[PBEsol] hydroxylated α-Al2O3(0001) with a bridging OH density of 15.3 nm⁻², band of the symmetric Hf-O stretch of O bonded to two Al and Hf (mixed with the skeletal bend at Al bonded to six O; symmetric Al-O stretch of O bonded to two Al and Hf; one mode per cell) at the reacting site after the step O-H* + (O)2HfCl2* → (O)3HfCl* + HCl (earlier: HfCl4 binds at O-H and loses Cl as HCl, then the grafted group loses Cl as HCl to another O-H), cell area 1.4 nm² (remark: such values missed their lab check in r2SCAN+rVV10; the product may have lower forms): harmonic frequency = 868 1/cm
[DD-PBE0 on HSE06 geometries] rutile titanium dioxide, point defect Ir_Ti, charge +2, spin 3/2, about D2h symmetry, nucleus: Ti with 6 O at 1.93 to 2.06 Å, 3.63 Å from the atom with the most spin, mean of 4 alike (remark: hardly checked against measurements for such a metal): isotropic hyperfine parameter a for ⁴⁷Ti = -0.70 MHz, ⁴⁷Ti anisotropic hyperfine coupling b (A∥ = a + 2b) = -0.16 MHz
[r²SCAN] amorphous In-Ga-Zn oxide (In:Ga:Zn = 1:1:2), O atom (bonded to 2 Ga and 1 Zn; 3.10 Å from the defect) at an O vacancy with one H 3.7 Å away (charge -1; as H on metal; the missing O was bonded to 2 Ga and 1 Zn; the metals nearest to the vacant site are Zn at 1.4 Å, In at 1.9 Å, Zn at 2.3 Å, Ga at 3.0 Å and Zn at 3.3 Å) (remark: such values missed their lab check; a learned potential made the glass; metals trap two of the electrons, and in HSE06 such forms are almost never as stable as charge +1): ¹⁷O QCC (C_Q) = 5.43 MHz, quadrupolar asymmetry parameter ηQ = 0.41
[r2SCAN+rVV10] vitreous Hf2Si2O5N2, reaction Hf-O + HBr → Hf-Br + H-O of one molecule with one Hf-O bond, at one 2.24 Å bond picked for a low product, with the attacked Hf bonded to 6 O, and the leaving O to 1 Si and 2 Hf at angles of 98° and 142° to the bond, in the product (remark: a learned potential made the glass; other bonds change too; the molecule splits at another bond first): Hf–O distance for the scissile bond (attacked to departing atom) = 3.12 Å, Hf···Br separation of the attacked centre and the guest molecule's Br = 2.83 Å, distance between the Br of the molecule and the transferred H = 3.75 Å, distance between the leaving O and the transferred H = 1.08 Å
[transition-state theory on RPBE with r2SCAN+rVV10's prefactor] one adsorbed ruthenium atom at a step with a triangular microfacet (B type) on the (111) surface of gold (remark: the same calculation in r2SCAN+rVV10 missed its lab check on barriers; a lower site may have been missed; the adatom is metastable, as it's lower once it enters or rearranges the surface; the prefactor is assumed, and may be tenfold off; only a scale, as the barrier is under 3 kT): frequency per pathway of exchange descent at the step edge at 25 °C = 1.6e+12 s⁻¹, frequency per pathway of exchange descent at the step edge at 100 °C = 1.7e+12 s⁻¹, frequency per pathway of exchange descent at the step edge at 250 °C = 1.9e+12 s⁻¹, frequency per pathway of exchange descent at the step edge at 400 °C = 1.9e+12 s⁻¹
[ωB97M-V with measured sublimation enthalpies] reaction NiCp2(g) + 10 H2O2(g) → Ni(s) + 10 CO2(g) + 15 H2(g) (remark: this method missed its lab check): ΔrH(298 K) = -29.41 eV
[LC-ωPBE-D3(BJ)/SMD//B3LYP-D4] Si-Si bond cleavage by aqueous HF in the Si(OH)3-Si(SiH3)(GeH3)2 cluster model of SiGe, 3 additional explicit water molecules, 1 M etchant, associative mechanism (remark: this method missed its lab check; the change with temperature is unreliable): base-10 logarithm of the per-bond Eyring rate in s⁻¹ at 80 °C and an etchant concentration of 1 mol L⁻¹ = 0.3
[HSE06-D3(BJ)//r2SCAN+rVV10 with a CCSD(T) cluster correction] low-cristobalite SiO2(101) with 4.9 NH2 per square nanometre, etch step (*O)3Si(NH2) + HF(g) + H2O(g) → (*O)2SiF(NH2) + *OH + H2O(g) (HF breaking the Si-O back bond, with H2O as the proton's relay), 1.63 nm² surface cell (remark: not checked against measurements; a better way to the gas may need less; the surface is metastable, as it has a lower form): desorption energy of the gas-phase product = 0.60 eV
[ωB97M-V//r2SCAN+rVV10] α-AlF3(01-12), five-coordinated site, ligand transfer F* + AlCl(CH3)2 → Cl* + AlF(CH3)2, which hands Cl to a top Al atom (originally bonded to 5 F; already with 2 Cl in place of as many F), 1.92 nm² surface cell (remark: not checked against measurements; other bonds change too; the ligand ends on another atom): ΔE (separated reactants → separated products) = 0.54 eV, desorption energy (E_des) of the gas-phase product = 1.52 eV
[HSE06-D3(BJ)//r2SCAN+rVV10] GaN(10-10), with one F on each top Ga and one H on each top N, etch step *GaF + HCl(g) → *GaF-Cl + H (on 1 N) (HCl splitting its H-Cl bond), 0.99 nm² cell (remark: not checked against measurements; other bonds change too): energy of the same dissociation relative to the separated reactants, product in its lowest-energy structure found even if bonded otherwise than in the equation = 0.20 eV
[LC-ωPBE-D3(BJ)/SMD//B3LYP-D4 with no outer waters] aqueous conversion of [Hg(CH2N5)(OH)(H2O)] (T-shaped, singlet, ligand bound by 1 ring N) to [Hg(CH2N5)(OH)] (linear, singlet, ligand bound by 1 ring N), balanced by liquid water; ligand, in any protonation state: 5-aminotetrazolate (remark: not checked against measurements): ΔG° at 25 °C = -8.3 kJ mol⁻¹
[rev-vdW-DF2] dissociation of adsorbed CH3OH into adsorbed CH3O and H on CH2CHCH2-precovered Mo(321) (2.7 CH2CHCH2 per nm²), surface cell area 1.11 nm² (remark: this method missed its lab check on clean surfaces' barriers): Ea from the adsorbed reactant = 0.18 eV, ΔEa,app (covered − clean), with gas-phase reference states = 0.18 eV
[r²SCAN] Ni2Si (space group Pnma), Co2Si-type structure, axes b < a < c, in shear on (010) along [100], other stresses relaxed: relative change in shear-plane spacing at 13.1% shear strain = 2.5 %, relative change in shear-plane spacing at 14% shear strain = 2.8 %, relative change in shear-plane spacing at 15.8% shear strain = 3.5 %, relative change in shear-plane spacing at 17.5% shear strain = 4.4 %
[ωB97M-V/SMD//B3LYP-D4] Ti(OH)3–OTi(OH)3 + H2O (aqueous Ti–O cleavage, TiO2 cluster model), no additional explicit waters, 1 M etchant, hydrolysis path (remark: this method missed its lab check; includes the metal's uptake of water; the metal may hold too few waters; forms with a further bridge, which can be much lower, were left out): Eel(reactant complex) − Eel(separated reactants) = -25.7 kJ mol⁻¹, Eel(TS) − ΣE_el(isolated reactants) for Ti–O cleavage = 10.0 kJ mol⁻¹, E_elec(PC) rel. to isolated reactants = -1.0 kJ mol⁻¹
[transition-state theory with Eckart tunneling on CCSD(T)//ωB97X-D3(BJ)] protonolysis reaction SiI3CH3(g) + HI(g) → SiI4(g) + CH4(g) (remark: the same calculation in ωB97M-V missed its lab check on rates; its basis overbinds saddles with such heavy atoms, so the barrier is probably too low): log₁₀[k∞(100 °C)/(cm³ molec⁻¹ s⁻¹)] = -44.9, log₁₀[k∞(200 °C)/(cm³ molec⁻¹ s⁻¹)] = -38.3, log₁₀[k∞(300 °C)/(cm³ molec⁻¹ s⁻¹)] = -34.0, log₁₀[k∞(400 °C)/(cm³ molec⁻¹ s⁻¹)] = -31.0
[harmonic transition-state theory on RPBE//rev-vdW-DF2] reaction Pt(CH3)3(Cp)* → Pt(CH2)(CH3)2(Cp)* + H* on Si-terminated PtSi(011) (axes b < a < c) precovered with 5.7 I per nm², surface cell area 1.58 nm² (remark: may be too fast, as any rise to the separated fragments isn't counted): log10 of the reactive sticking coefficient at 300 °C, neglecting site blocking by the layer = -35.9
[r²SCAN] cubic yttrium oxide, point defect Zn_Y, Y sublattice position coordinated by 6 O atoms, mean separation 2.28 Å, total spin magnetization 1 μB (charge state -2), 0 μB (charge state -3) (remark: it has rearranged away from the named sites; one charge is never the lowest (negative U); such energies were too low in their lab check): vertical electron photoionization energy of the defect in charge state -3 = 1.69 eV
[r2SCAN ΔSCF on r2SCAN+rVV10 geometries] bare Si0.5Ge0.5(100), with buckled dimers (p(2×2)), C atom (bonded to H and 2 C; one of 5 alike) of intact adsorbed aniline, coverage 0.82 per nm² (remark: not checked against measurements; one random arrangement of the alloy; less sure, as electrons probably drifted into a level that the hole pulls down): C 1s BE shift vs. C bound to H and 2 C in aniline vapor, averaged over 5 such atoms = 0.16 eV, final-state (screening) part of the C 1s shift (relative to C bonded to H and 2 C in gaseous aniline, a mean over 5 such atoms) = -1.51 eV
[r2SCAN-D4//ωB97X-D3(BJ)] reactant complex of the gas-phase ligand exchange NbCp(CO)4 + AlH3 → NbH(CO)4 + AlH2Cp, spin singlet (remark: not checked against measurements): 298 K enthalpy referenced to the isolated reactants = -41.4 kJ mol⁻¹
[PW6B95-D3(BJ)//ωB97X-D3(BJ)] intermediate complex in the gas-phase protolytic reaction between SiCl(CH3)3 and PH3 forming CH3Si(CH3)2PH2 and HCl, singlet electronic state, H still bonded to P and Si newly bonded to P, no other reacting bonds present (remark: not checked against measurements): 298 K enthalpy referenced to the isolated reactants = 118.2 kJ mol⁻¹
[PBEsol ΔSCF on HSE06 geometries] orthorhombic-phase (100) Hf0.5Zr0.5O2 on top of a-SiO2, Si atom (bonded to 3 O at 1.61 to 1.62 Å and 1 Si at 2.33 Å; 1.2 Å from the defect's centre; 5.7 Å into the amorphous SiO2 from the interface) at an O vacancy (charge 0; 5.8 Å into the amorphous SiO2 from the interface) in a stack (remark: atoms' shifts narrowly missed their lab check; one small model of the interface; the alloy is an ordered stand-in; the frozen core made Si's shifts 12% too large in test molecules): Si 2p BE shift (reference: mean peak position inside the amorphous SiO2, defect absent) = -0.76 eV, Si 2p ΔBE (initial-state part, ref. mean BE inside a-SiO2 without the defect) = -0.39 eV, Si 2p final-state shift, referenced to the mean peak position in the interior of the pristine amorphous SiO2 = -0.37 eV
[transition-state theory with Eckart tunneling on PW6B95-D3(BJ)//ωB97X-D3(BJ)] gas-phase abstraction Rh(EtCp)(cod) + H → Rh(cyclo[CH2CH2CHCHCH2CHCHCH])(EtCp) + H2, cod: 1,5-cyclooctadiene (remark: not checked against measurements): log₁₀[k∞(100 °C)/(cm³ molec⁻¹ s⁻¹)] = -11.5, log₁₀[k∞(200 °C)/(cm³ molec⁻¹ s⁻¹)] = -11.3, log₁₀[k∞(300 °C)/(cm³ molec⁻¹ s⁻¹)] = -11.2, log₁₀[k∞(400 °C)/(cm³ molec⁻¹ s⁻¹)] = -11.1
[r2SCAN+rVV10//rev-vdW-DF2] BH3(ads) → BH2(ads) + H(ads) on Ir(111) at a Cl precoverage of 7.8 nm⁻², surface cell area 1.03 nm² (remark: the same calculation in rev-vdW-DF2 missed its lab check on clean surfaces' barriers; the search may have missed a lower arrangement of the layer; any barrier to entering the layer is left out; the saddle is mainly another motion than the bond's breaking; further bonds break past the saddle): transition-state energy referenced to the vapour-phase reactant = -1.92 eV
[HSE06 on r2SCAN+rVV10 geometries] single PtSe2 sheet on a polar monolayer In2Te3 substrate of the α-In2Se3 structure type, (toward PtSe2) minus (away from PtSe2) polarization, 2×2 on √3×√3 rotated by 30°, polar layer strained to fit (remark: not checked against measurements): change in conduction band offset (PtSe2 CBM minus polar-layer CBM) = -1.057 eV, change in the average electrostatic potential at the PtSe2 atoms relative to that at the polar-layer atoms = 1.001 V
[r²SCAN] ZnO (zinc oxide) (space group P63mc), (0001) surface plane, 20.9 Å WZ slab, stepped termination (2D cell 6.48 Å, 6.48 Å, 60°), Zn site 2.33 Å inward of one face's outermost atom (remark: may depend on the slab's thickness): QTAIM atomic charge = 1.24 e, shortest Zn-O interatomic distance = 1.954 Å
[binary-encounter-Bethe (BEB) theory on G0W0 levels//ωB97X-D3(BJ)] gaseous SiH2Ph, name: dihydrido(phenyl)silicon (remark: not checked against measurements): total electron ionization cross section at 8 eV = 0.0405 Å², total electron ionization cross section at 10 eV = 0.523 Å², total electron ionization cross section at 12 eV = 1.53 Å², total electron ionization cross section at 15 eV = 3.76 Å², total electron ionization cross section at 20 eV = 7.87 Å², total electron ionization cross section at 30 eV = 13.6 Å²
[r2SCAN ΔSCF] a-InGaZnO (In:Ga:Zn = 2:1:2), Zn atom (with a share of the trapped electrons; neighbours O at 1.95, 2.00 and 2.24 Å; nearest metal In at 2.56 Å; 4.37 Å from the defect) at interstitial H (charge -1; as a hydroxyl; nearest metals Zn at 2.4 Å, Zn at 2.5 Å, In at 2.7 Å, In at 2.9 Å and In at 3.0 Å) (remark: not checked against measurements; a learned potential made the glass; it may ionize in a larger cell; metals trap two of the electrons, and in HSE06 such forms are almost never as stable as charge +1; includes a lasting rearrangement of the glass; without the cell's charged background, about 0.2 eV higher per unit of positive charge): Zn 2p XPS binding energy shift vs. the mean over Zn atoms in the defect-free film = -0.05 eV
[HSE06 ΔSCF on HSE06+D3(BJ) geometries] amorphous HfO2/monolayer WSe2 stack, O atom (bonded to 1 Hf at 1.78 Å; 0.0 Å from the defect's centre; 1.0 Å into the amorphous HfO2 from the interface) at an O dangling bond (backed by one Hf) (charge -1; 1.0 Å into the amorphous HfO2 from the interface) in a stack (remark: atoms' shifts narrowly missed their lab check; one small model of the interface): EB(O 1s, with defect) − EB(O 1s, same atom without defect) = -2.67 eV
[B2GP-PLYP-D3(BJ)//ωB97X-D3(BJ)] gas-phase ion-pair formation e⁻ + Ti(vinyl)(NMe2)3 → Ti(vinyl)(NMe2)2⁺ + NMe2⁻ + e⁻ (remark: not checked against measurements): thermochemical onset at 0 K = 8.72 eV
[DD-r2SCAN] quartz-type germanium dioxide, point defect F_O, M_tot = 0 μ_B at q = +1, M_tot = 1 μ_B at q = 0 (remark: one charge is never the lowest (negative U); one vibration describes it poorly; from an extrapolated curve; such barriers missed their lab check, and real ones can be far lower): classical electron capture barrier at charge +1 from the configuration coordinate diagram = 0.04 eV, non-radiative electron-capture barrier by Marcus theory, starting from charge state +1 = 0.05 eV, ΔEb for h⁺ capture (Marcus), initial charge state 0 = 1.18 eV
[HSE06] a regular As-As bond with added H and OH near the interface of Al2O3 on As-terminated In0.5Ga0.5As(001), 1.2 Å into the In0.5Ga0.5As from interface 1, the upper As-terminated (001) face of In0.5Ga0.5As against Al2O3 (remark: one site in one model): total spin moment in charge state -1 = 1 μB, max. Hirshfeld spin per atom (As, q = -1) = 0.36 μB
[CCSD(T)//ωB97X-D3(BJ)] gas-phase dissociation AsMe2(NEtMe) → AsMe(NEtMe) + CH3 (remark: not checked against measurements): dissociation energy at 0 K = 2.61 eV